distrontium germanide in Fm3̄m was studied in HLE16, where its birefringence (n_e − n_o) equals 0.000.
Within PBEsol, SrPbCl₄ in R3̄m (1/1 superlattice) is found to have a birefringence (n_e − n_o) of -0.016.
Within PBEsol, zinc titanium nitride in I4̄2d is found to have a birefringence (n_e − n_o) of 0.095.
SnHfO₃ in R3m was studied in PBEsol, where its birefringence (n_e − n_o) equals -0.086.
Ta₂SbAsO₁₀ in P4̄ was studied in PBEsol (remark: doubtful: two programs disagree under PBEsol), where its birefringence (n_e − n_o) equals 0.063.
Ba₃SnTe₄ in Pm3̄m was studied in LDA, where its birefringence (n_e − n_o) equals 0.000.
Within PBEsol, LuGe2TaO8 in I-4 is found to have a birefringence (n_e − n_o) of -0.094.
Within PBEsol, SrSc₂ZrO₆ in P3̄m1 is found to have a birefringence (n_e − n_o) of 0.068.
Sr₂SiGeO₆ in Fm3̄m was studied in LDA, where its birefringence (n_e − n_o) equals 0.000.
Within PBEsol, LuInB2O6 in R-3 is found to have a birefringence (n_e − n_o) of -0.111.
Within PBEsol, cubic perovskite CsYbCl₃ is found to have a birefringence (n_e − n_o) of 0.000.
magnesium telluride in Fm3̄m was studied in r2SCAN, where its birefringence (n_e − n_o) equals 0.000.